Computed values

[r2SCAN+rVV10] rhombohedral LiCoO2(10-14) covered by orthorhombic PtGe2(110) (remark: this method failed a lab check: work of separation): work of separation = 1.01 J/m²
[r2SCAN+rVV10 with HSE06 band edges] body-centered cubic Ta(110)/γ-Mg2GeO4(110) (remark: this method failed a lab check: a barrier's change between two metals on one substrate): electron barrier = 1.15 eV, hole barrier = 4.10 eV
[HSE06 + SOC] InP0.875Sb0.125/InP heterojunction, pseudomorphic on InP0.875Sb0.125(001): electron barrier from the first layer into the second = 0.0949 eV, hole barrier from the first layer into the second = 0.230 eV, calculated first layer's gap = 0.915 eV, calculated second layer's gap = 1.24 eV
[r2SCAN+rVV10] bilayer of NiCl2 (remark: this method failed a lab check: normal stiffness): normal stiffness = 51.2 GPa/nm